First-principles data

CaPrCrO4 (space group Cmc2_1, #36) / r2SCAN+U, for one domain at 0 K / abs(d33) 1.7 pC/N
GaAs / r2SCAN, for one domain at 0 K / abs(d33) 0.0 pC/N
CaLaFeMoO6 (space group P2_1, #4) / r2SCAN+U, for one domain at 0 K / abs(d33) 0.0 pC/N
Li2ZrWO6 (space group R3, #146) / PBEsol, for one domain at 0 K / abs(d33) 5.0 pC/N
Zn3MnSe4 (space group P-43m) / r2SCAN+rVV10, for one domain at 0 K / abs(d33) 0.0 pC/N
BaSb2B2O7 (space group R32, #155) / r2SCAN, for one domain at 0 K / abs(d33) 0.0 pC/N
Y3TaO7 (space group C2221) / r2SCAN, for one domain at 0 K / abs(d33) 0.0 pC/N
CuZn2AlS4 (space group I-42m, #121) / r2SCAN, for one domain at 0 K / abs(d33) 0.0 pC/N